gamma-nickel orthosilicate(100) surface
functional: r2SCAN+U+rVV10
remark: may be polar
surface energy: 2.6 J/m^2